DFT results

ZrRu$_{5}$Si$_{4}$ in P4/mmm, No. 123; r2SCAN; lattice parameter along the a axis: 2.943 Å; c-axis length: 15.38 Å; D$_{calc}$: 8.835 g/cc; average nearest-neighbor distance: 2.526 Å; minimum distance from Zr to its nearest neighbors: 2.861 Å; longest Zr–X distance (X = first-shell neighbor): 3.265 Å